Computed values

rev-vdW-DF2 predicts that orthorhombic GeS (Pnma) has a calculated electronic band gap of 1.07 eV. When it is measured, the band gap is 1.8 eV (orthorhombic). mBJ predicts that SnHfTeSSe₂ (P1, no. 1) has a calculated electronic band gap of 1.10 eV. DFT-r2SCAN gives the (11-20) surface of RuRh (R-3m) (5.4 Å film) a calculated electronic band gap of 0.00 eV. DFT-PBE predicts that a (112̄0)-oriented Al₃CuIr surface (P3m1, no. 156) (6.3 Å film) has a calculated electronic band gap of 0.00 eV. PBE0@PBE gives ordered CdTe₀.₅S₀.₅ (Cm, no. 8) a calculated electronic band gap of 2.33 eV. PBE+D3(BJ) predicts that a (112̄0)-oriented InAgSTe surface (R3m, no. 160) (5.9 Å film) has a calculated electronic band gap of 0.00 eV. DFT-PBEsol predicts that a (100)-oriented Mo₃Nb₂ surface (C2/m, no. 12) (6.5 Å film) has a calculated electronic band gap of 0.00 eV. DFT (LDA) predicts that the (110) surface of K2Se3 (Cmc21) (12.0 Å film) has a calculated electronic band gap of 0.87 eV. DFT-PBE predicts that a (101̄0)-oriented AgCaP surface (P6̄2m, no. 189) (18.3 Å film) has a calculated electronic band gap of 0.00 eV. DFT-PBEsol gives a (010)-oriented SnBaO₂ surface (P2₁/c, no. 14) (16.4 Å film) a calculated electronic band gap of 1.72 eV. DFT-PBEsol gives VLi₆Br₂Cl₆ (Fm3̄m, no. 225) a calculated electronic band gap of 1.39 eV. HSE06@PBE gives ordered Ge₀.₅Si₀.₅C (R3m, no. 160) a calculated electronic band gap of 2.28 eV. HSE03 predicts that cadmium thiogallate (CdGa₂S₄) has a calculated electronic band gap of 3.18 eV. Experimentally, it has a band gap of 3.44 eV (defect chalcopyrite, 298 K). revPBE+D3(BJ) gives a (112̄0)-oriented AlB₃N₄ surface (P3m1, no. 156) (4.1 Å film) a calculated electronic band gap of 1.76 eV. GW (G0W0@PBE) gives ordered MgS₀.₅Te₀.₅ (P6̄m2, no. 187) a calculated electronic band gap of 1.96 eV. MS2 predicts that the (110) surface of zinc-blende GaN (F-43m) (9.5 Å film) has a calculated electronic band gap of 1.79 eV. Experiment gives bulk GaN (cubic, F-43m) a band gap of 3.23 eV (300 K).